First-principles data

When thallium(I) oxide (Tl2O) in P-4m2, tetragonal is calculated with rev-vdW-DF2, the E_f is -0.6 eV atom⁻¹. In experiments on Tl2O (anti-CdCl2 type, R-3m), the formation enthalpy is -179 kJ/mol.
We ran DFT-r2SCAN on NaVN2 in R-3m and found that its E_f is -0.7 eV atom⁻¹.